- CSi7 (#25): PET-OMAD-S (machine-learned potential) shear modulus (VRH average) 59.42 GPa, polycrystalline Young's modulus (Hill) 149.7 GPa, Poisson's ratio νH in the Hill approximation 0.260, Vickers hardness (empirical model) 8.972 GPa, isotropic aggregate VP 8.504 km s⁻¹, aggregate shear-wave velocity VS 4.845 km s⁻¹
- BiTeS (#12): PBEsol shear modulus (VRH average) 10.48 GPa, polycrystalline Young's modulus (Hill) 27.69 GPa, Poisson's ratio νH in the Hill approximation 0.322, isotropic aggregate VP 2.426 km s⁻¹, aggregate shear-wave velocity VS 1.244 km s⁻¹, ΘD (elastic) 133.3 K
- CdCa3BaTe5 (#8): PET-OMAD-S+D3(BJ) (machine-learned potential) shear modulus (VRH average) 23.30 GPa, polycrystalline Young's modulus (Hill) 59.18 GPa, Poisson's ratio νH in the Hill approximation 0.270, isotropic aggregate VP 3.689 km s⁻¹, aggregate shear-wave velocity VS 2.070 km s⁻¹, ΘD (elastic) 218.8 K
- hexagonal K3Sb: PET-OMAD-S (machine-learned potential) shear modulus (VRH average) 6.46 GPa, polycrystalline Young's modulus (Hill) 16.50 GPa, C11 23.85 GPa, C12 10.70 GPa, C13 3.74 GPa, C33 27.23 GPa
- SnGa4Sb2Te (#121): PBEsol shear modulus (VRH average) 27.10 GPa, polycrystalline Young's modulus (Hill) 68.17 GPa, C11 71.97 GPa, C12 35.23 GPa, C13 33.89 GPa, C33 72.29 GPa
- WSrS4 (#88): PET-OMat-S (machine-learned potential) shear modulus (VRH average) 9.97 GPa, polycrystalline Young's modulus (Hill) 27.01 GPa, C11 51.21 GPa, C12 25.81 GPa, C13 23.15 GPa, C33 36.72 GPa
- Zr3Mn3Co3Si2Ge (Imm2): PBEsol shear modulus (VRH average) 95.74 GPa, polycrystalline Young's modulus (Hill) 248.9 GPa, highest Γ-point phonon frequency of the simulation cell 333.3 cm^-1, excess enthalpy over a mechanical mixture of F-43m ZrMnCoGe and F-43m ZrMnCoSi -0.244 meV/atom, Poisson's ratio νH in the Hill approximation 0.300, isotropic aggregate VP 6.489 km s⁻¹
- Ca2C4N4Se3S (P1): MACE-MPA-0+D3(BJ) (machine-learned potential) shear modulus (VRH average) 12.83 GPa, polycrystalline Young's modulus (Hill) 33.49 GPa, highest Γ-point phonon frequency of the simulation cell 2050 cm^-1, Poisson's ratio νH in the Hill approximation 0.305, isotropic aggregate VP 4.005 km s⁻¹, aggregate shear-wave velocity VS 2.122 km s⁻¹